Computed values

compound	space group	system	method	remark	energy of substitution [eV]
HgNaRb2F6	I4/m, no. 87	Cs(Rb) defect, 1 in 6	GGA-PBEsol	-	-0.08
post-perovskite MgGeO3	Cmcm	Si substituting for Mg, 1 in 6	SevenNet-0 (machine-learned potential)	-	3.74
GaHf3N2	P63/mmc, no. 194	C(N) defect, 1 in 16	PET-OMat-S (machine-learned potential)	-	1.30
Sn4S5SeTe2	Pm, no. 6	As(S) defect (site 5 of 5), 1 in 10	PET-MAD-S 1.6 (machine-learned potential)	doubtful: it includes the strain energy of another functional's geometry	1.14